Formula & Space group & Functional & Remark & Formation energy from the elements [eV/atom] \\
\hline
LaZrPO6 & P312 & r2SCAN meta-GGA & - & -3.07 \\
MgZnCuInS$_{4}$ & I$\bar{4}$ & r²SCAN+D3(BJ)-ATM & - & -1.02 \\
Hg$_{2}$SiS$_{4}$ & I$\bar{4}$2m & RPA@r²SCAN & - & -0.52 \\
In2Al2P3N & Pmm2 & vdW-DF-C09 & doubtful: it includes the strain energy of another functional's geometry & -0.37 \\